DFT results

Calculations on a neutral missing selenium atom (next to 1 Cd, 1 Mg and 2 Zn) in MgCdZnSe3 (space group Cm) (36-atom simulation cell, with respect to the elemental phases) with r2SCAN+D4 (remark: doubtful: it includes the strain energy of another functional's geometry) yield an energy of formation of 3.67 eV.
With DFT (PBEsol), we obtain for a neutral missing magnesium atom (next to 9 Mg and 3 Y) in Mg5Y (space group R32) (magnesium-rich, 24 atoms/cell) an energy of formation of 1.19 eV.
Calculations on a neutral native indium interstitial in SrLa5In6 (space group Immm) (24-atom simulation cell, with respect to the elemental phases) with DFT (PBEsol) yield an energy of formation of 1.23 eV.
With PBEsol+D3, we obtain for a neutral missing bismuth atom in NaLi2LaBi2 (space group C2/m) (24-atom simulation cell, with respect to the elemental phases) (remark: doubtful: it includes the strain energy of another functional's geometry) an energy of formation of 3.59 eV.